PET-OMat-S (machine-learned potential) predicts that LaSc3O6 (R-3) has a bulk elastic modulus of 127 GPa.

MACE-MPA-0+D3(BJ) (machine-learned potential) gives monoclinic CdPbCaO2ICl (#8) a bulk elastic modulus of 42 GPa.

PBEsol gives cubic Sn3SrSe4 (#221) a bulk elastic modulus of 54 GPa.

PBEsol gives tetragonal Li5PS (#123) a bulk elastic modulus of 43 GPa.